DFT results

We ran r2SCAN+rVV10 on 4H-SiC(000-1), with one H on each top C atom, after replacing 1.0 H per nm² by I (0.98 nm² cell) (remark: on the hexagonally stacked one of this polytype's two terraces) and found that its number of broken back bonds in the cell is 0.